Calculated properties

rhombohedral Ba$_{2}$CaPt$_{7}$Al$_{2}$ (#166), neutral $\mathrm{Pt_{Al}}$, simulation box of 48 atoms / r²SCAN / mean outward shift of the defect site's first shell of neighbours 0.138 Å / largest shift of a host atom 0.185 Å
MnCo3Ni3 (P63/m) / MEAM (force field) / shear modulus (Hill average) 83.77 GPa / Young's modulus (Hill average) 219.5 GPa / elastic constant C11 316.7 GPa / elastic constant C12 145.6 GPa / elastic constant C13 124.1 GPa / elastic constant C33 315.5 GPa
tetragonal Cr$_{5}$Ir (#123) / r²SCAN (remark: doubtful: it includes the strain energy of another functional's geometry) / formation energy 0.1 eV per atom
tetragonal CdFe$_{2}$O$_{4}$ (#141), neutral $\mathrm{Vac_{O}}$, simulation box of 28 atoms / MS1 / net spin moment of the cell 0.000 μB / largest spin moment on one atom 4.096 μB
CaAuF4 (I4/mcm), neutral F vacancy, 24-atom cell / HSE (remark: doubtful: the average over energy may be far from the value at the Fermi level itself, and can even change the other way) / density of states within about 0.4 eV of the Fermi level 0.328 states/eV per atom
tetragonal Ir$_{4}$Co$_{5}$ (#139), (110) face, film 11.0 angstroms in thickness / r²SCAN / magnetic moment 1.3 μB per atom
orthorhombic Ta$_{5}$Ru$_{6}$Cu (#71), neutral $\mathrm{Vac_{Ru}}$ (14-fold site), 24-atom host supercell, chemical potentials taken from the elemental phases / GGA-PBEsol / formation energy 1.6 eV
orthorhombic RuIrCu$_{2}$Al$_{8}$ (#21) / HLE17 / density of states within about 0.4 eV of the Fermi level 0.392 states/eV per atom
Mg3In2SnO8 (Cm), neutral Mg-on-In antisite (site 1 of 2), 28-atom cell / LDA / net spin moment of the cell 1 μB / largest spin moment on one atom 0.178 μB
tetragonal Nb$_{5}$MoSn$_{2}$ (#115) / r²SCAN / formation energy -0.2 eV per atom
orthorhombic Ca$_{3}$VN$_{3}$ (#63), (001) face, film 7.5 angstroms in thickness / HISS / electron affinity 2.5 eV
tetragonal Cs$_{2}$HfBrI$_{5}$ (#107), $\mathrm{S_{Br}}$, 1 of 4 replaced / PET-OMat-S (machine-learned potential) / substitution energy 1.6 eV
D019 WIr$_{3}$ (#194), $\mathrm{As_{W}}$, 1 of 6 replaced / vdW-DF (remark: doubtful: it includes the strain energy of another functional's geometry) / substitution energy 2.4 eV
hexagonal K$_{3}$Bi (#194), (0001) face, film 10.9 angstroms in thickness / r²SCAN+SOC / electron affinity 1.9 eV
Sr2YS3 (P-3m1), (11-20) surface, 8.1 Å film / optB88-vdW / density of states within about 0.2 eV of the Fermi level 0.439 states/eV per atom
tetragonal VMo$_{4}$Ge$_{3}$ (#140), (101) face, film 10.9 angstroms in thickness / vdW-DF3-opt1 / work function 4.6 eV